Calculated properties

1. Pb2HfSnO6 [I4mm], external pressure of 2 GPa: DFT (PBEsol) atomic volume 13.7 Å³ per atom
2. L12 Fe3Ni: PET-OMat-S (machine-learned potential) atomic volume 10.4 Å³ per atom